Calculated properties

Zr2InAl in P4/mmm, tetragonal by BLYP => heat of formation -0.35 eV atom⁻¹
Sn2Zn2SSe3 in R3m, rhombohedral by LDA => heat of formation -0.42 eV atom⁻¹
Ba2Ir in P63mc, hexagonal by r2SCAN+SOC => heat of formation -0.10 eV atom⁻¹
MgSc3C in Pm-3m by GGA-PBEsol => heat of formation -0.33 eV atom⁻¹
CaLaAuIn in F-43m by GGA-PBEsol => heat of formation -0.62 eV atom⁻¹
ScNb2Mn3 in P4/mmm, tetragonal by LDA (remark: doubtful: it includes the strain energy of another functional's geometry) => heat of formation 0.27 eV atom⁻¹
MgTa2O6 (magnesium tantalate) in C2/m, monoclinic by HSE => heat of formation -2.89 eV atom⁻¹
Ni3AuSn2 in P6/mmm, hexagonal by N12 => heat of formation -0.21 eV atom⁻¹
NaK2F3 in I4/mmm by HSE (remark: doubtful: it includes the strain energy of another functional's geometry) => heat of formation -2.76 eV atom⁻¹
BaPdInZn2 in I4mm, tetragonal by rev-vdW-DF2 => heat of formation -0.39 eV atom⁻¹
Cs4SiGeS6 in Cm, monoclinic by optB88-vdW => heat of formation -1.27 eV atom⁻¹
InAlB2Sb4 in Pmm2, orthorhombic by GGA-PBEsol => heat of formation 0.35 eV atom⁻¹
PtTa2S4Se2 in C2/m, monoclinic by LDA (remark: doubtful: it includes the strain energy of another functional's geometry) => heat of formation -0.91 eV atom⁻¹
PbSi4C5 in I-4m2, tetragonal by PET-MAD-S 1.6+D3(BJ) (machine-learned potential) => heat of formation 0.13 eV atom⁻¹
Hf2ZrPt in P4/mmm, tetragonal by GGA-PBEsol => heat of formation -0.55 eV atom⁻¹
LaCaNi4In2 in P-6m2, hexagonal by PET-OMat-S (machine-learned potential) => heat of formation -0.30 eV atom⁻¹
AlBiO3 in C2/m, monoclinic by rev-vdW-DF2 (remark: doubtful: it includes the strain energy of another functional's geometry) => heat of formation -2.27 eV atom⁻¹
Ga4GeSb2Se in I-42m, tetragonal by r2SCAN+rVV10+SOC => heat of formation -0.25 eV atom⁻¹
PtNiGeSi in Pmc21 by AM05 => heat of formation -0.53 eV atom⁻¹
LiAu2Sn in Fm-3m by r2SCAN+rVV10 => heat of formation -0.34 eV atom⁻¹
CdHOF in Pmn21 by rMS-RPBEl => heat of formation -1.33 eV atom⁻¹
V2TaCrNb2C6 in C2, monoclinic by MACE-MPA-0 (machine-learned potential) (remark: not the ground state) => heat of formation -0.41 eV atom⁻¹
PbSbO2Br in Cmcm by BEEF-vdW => heat of formation -1.36 eV atom⁻¹
La2RuPd in P4/mmm, tetragonal by mBEEF => heat of formation -0.53 eV atom⁻¹